Calculated properties

Ca2Pd2Si (Fdd2)
functional: optB88-vdW
electronic density of states near the Fermi level (within about 0.4 eV): 0.417 states/eV per atom

D024 ZrPd3 (P63/mmc)
functional: DFT (PBEsol)
electronic density of states near the Fermi level (within about 0.4 eV): 0.193 states/eV per atom